DFT results

Task: estimate the optB88-vdW//rev-vdW-DF2 result for Si2H6* → SiH3SiH2* + H* on acac-precovered Mo(110) (2.3 acac/nm²) (1.75 nm² cell, acac: acetylacetonate) (remark: the same calculation in rev-vdW-DF2 missed its lab check on clean surfaces' barriers; the layer has a lower arrangement that the search missed; further bonds break past the saddle).
Answer: apparent activation energy relative to the gas-phase reactant -1.31 eV